According to PET-OMat-S (machine-learned potential), BaAu4Sb in F-43m, no. 216 has a volume of 23.3 Å³ per atom.
At the BLYP level, KRhF6 in R-3, no. 148 (remark: doubtful: it includes the strain energy of another functional's geometry) shows a formation energy of -1.94 eV per atom.
According to TASK, ordered InSe0.5S0.5 in Cm, no. 8 (-2% [010] uniaxial strain) has a computed band gap of 2.12 eV.
According to PET-OMat-S (machine-learned potential), Y2NiGe in Amm2 has a lowest optical phonon at the zone centre (negative if imaginary) of 113.8 cm⁻¹.
At the HISS level, NbTiMo4 in Cmmm, no. 65 shows a computed band gap of 0.00 eV.
According to LDA, La3SnO in Imm2 (remark: doubtful: it includes the strain energy of another functional's geometry) has a formation energy of -1.54 eV per atom.
According to PBEsol, WV4C5 in P-6m2, no. 187 (remark: doubtful) has a resistivity from phonons at 300 K (in the basal plane) of 62.59 μΩ cm, a resistivity from phonons at 300 K (along c) of 257.0 μΩ cm, an electron-phonon coupling constant λ of 1.345 and an electrons' mean free path at 300 K of 1.172 nm.
According to PBEsol, dihafnium sulfide in P63/mmc, no. 194 (+1.2% [11-20] uniaxial strain) has a lowest optical phonon at the zone centre (negative if imaginary) of 74.71 cm⁻¹.
At the PBEsol level, Pt3Au6ZnHg2 in Cmm2, no. 35 shows a density of states within about 0.4 eV of the Fermi level of 0.319 states/eV per atom.
According to r²SCAN, SrPbSO6 in P312, no. 149 has a density of 5.803 g/cm³, a mean distance to the nearest neighbour of 1.835 Å, a lattice constant a of 5.180 Å, a lattice constant c of 5.207 Å and a mean distance from the Pb site to its 6 nearest neighbours of 2.159 Å.
At the HSE06 level, Ba2PdCuP2 in P-6m2, no. 187 shows a density of states within about 0.2 eV of the Fermi level of 0.206 states/eV per atom.
According to HSE06, TiMo2CN2 in P3m1, no. 156 has a computed band gap of 0.00 eV.